* NaAlI4 (100) (space group I-4, tetragonal), 17.8 Å slab: DFT (r2SCAN) surface energy 0.03 J/m²
* beta-BiTaO4, Pd substitutional on Ta (Pd_Ta) (site 1 of 2), sublattice concentration 1/4: DD-RSH-CAM theoretical gap between filled and empty levels 1.661 eV, net spin moment of the cell 1 μB, largest spin moment on one atom 0.398 μB
* VMn2Al5 (space group I4/mmm): DFT (r2SCAN) (remark: doubtful) density of states within about 0.2 eV of the Fermi level 0.351 states/eV per atom, spin polarisation near the Fermi level -38.65 %, largest spin moment on one atom 2.613 μB
* Ba4SSe3 (space group Pmmm, orthorhombic): DFT (PBEsol) shear modulus (Hill average) 23.53 GPa, Young's modulus (Hill average) 59.40 GPa, Poisson's ratio (Hill average) 0.262
* AsS (space group P212121, orthorhombic), O substitutional on S (O_S) (site 1 of 2), sublattice concentration 1/16: r2SCAN+D3(BJ) substitution energy -1.24 eV
* MgSn2O3 (space group Pmm2, orthorhombic), two-dimensional crystal, 1L nanosheet: HSE06+D3 theoretical band gap 3.38 eV
* CdHgS2 (10-10) (space group R-3m, rhombohedral), 7.1 Å slab: SG4 surface energy 0.17 J/m²
* TaCu2Al (space group P4/mmm, tetragonal): TM theoretical band gap 0.00 eV
* PtPd5As (space group P4/mmm, tetragonal): DFT (r2SCAN) density of states within about 0.4 eV of the Fermi level 0.740 states/eV per atom
* K2NaInI4 (space group P2/m, monoclinic), Br substitutional on I (Br_I) (next to 1 In, 3 K and 2 Na), dopant: Br, 4.17%: r2SCAN0+SOC theoretical widest gap near the Fermi level 4.287 eV, theoretical gap between filled and empty levels 4.287 eV
* Y2Nb3C4 (space group C2/m, monoclinic): PET-OMAD-S (machine-learned potential) energy of formation -0.58 eV per atom
* Ba4Mg3Ag (space group P4/mmm): DFT (PBEsol) density of states within about 0.2 eV of the Fermi level 0.983 states/eV per atom, shear modulus (Hill average) 11.73 GPa, Young's modulus (Hill average) 29.35 GPa, elastic constant C11 29.99 GPa, elastic constant C12 13.40 GPa, elastic constant C13 15.81 GPa